DFT results

When a free-standing (010) slab of monoclinic (P21/c) HfO2 with 6 cation layers (HCl coverage of 2 per 26 Å² on each side) is calculated with PBEsol on r2SCAN+rVV10 geometries (remark: not checked against measurements; sensitive to the arrangement of H), the magnitude of the vacuum-level offset between the two faces is 0.00 eV.
When a free-standing (-101) slab of monoclinic (P21/c) ZrO2 with 8 cation layers (35 Å² surface cell, 1 O swapped for NH on each of the top and bottom faces) is calculated with r2SCAN+rVV10 (remark: not checked against measurements; sensitive to the arrangement of H), the magnitude of the vacuum-level offset between the two faces is 0.00 eV and the ionisation potential shift relative to the clean slab (measured from the bulk valence band maximum, averaged over the two faces) is -0.35 eV.
When a freestanding (112)-oriented tetragonal Hf0.5Zr0.5O2 (P42/nmc) thin film with a thickness of 8 cation layers (cations ordered in alternating Hf and Zr planes, 5 H2O added to each face of the 37 Å² surface cell, Miller indices for a 3.6 × 3.6 × 5.2 Å cell) is calculated with r2SCAN+rVV10 (remark: not checked against measurements; the film left that phase as it relaxed, and what it became depends on the search; some molecules are loosely bound and turn easily; sensitive to the arrangement of H), the magnitude of the vacuum-level offset between the two faces is 0.01 eV.